Calculated properties

Task: estimate the r2SCAN on r2SCAN+rVV10 geometries result for a surface Cu atom (bonded to 9 Cu, and to Ta of the adsorbate; level with the adsorbate-free surface's top heavy atom) beside intact adsorbed TaF5 on bare Cu(111) surface (at a coverage of 1.14/nm²).
Answer: Cu Bader charge (ground state) -0.18 e and Q_Bader of Cu (final state, incl. core-hole charge) 0.29 e